Calculated properties

Co3CuAg4 (P3m1) was studied in optB86b-vdW, where its magnetic moment per atom equals 0.61 μB/atom.

hexagonal MoIr3Co2 (P-6m2, #187) (with the lattice vectors of MoCu3Co2) was studied in DFT (LDA), where its magnetic moment per atom equals 0.48 μB/atom.

orthorhombic Mo3Co3Pt2 (Pmm2, #25) was studied in EV93, where its magnetic moment per atom equals 0.61 μB/atom.

Fe10CoNi (P-1) was studied in MS-B86bl, where its magnetic moment per atom equals 2.42 μB/atom.